Calculated properties

Within r2SCAN+rVV10, silver at the ruthenium position in WC-type RuB (1 in 18) is found to have a DOS within ~0.4 eV of EF of 0.327 states/eV per atom.

Within HSE06, the neutral barium self-interstitial in orthorhombic Ba-Pd-Ga compound BaPd₂Ga (Pmmn) (32-atom cell) is found to have a DOS within ~0.4 eV of EF of 0.310 states/eV per atom.

Platinum at the indium position in Ni3Sn-type Ti₃In (1 in 6) was studied in PBEsol, where its DOS within ~0.4 eV of EF equals 1.303 states/eV per atom.

Within PBEsol, a two-dimensional crystal of tantalum molybdenum telluride (TaMoTe₄) is found to have a DOS within ~0.4 eV of EF of 0.377 states/eV per atom.